{"compound": "SbSiTe3", "space_group": "R-3", "method": "optB86b-vdW", "volume per atom [Å³/atom]": 32.1}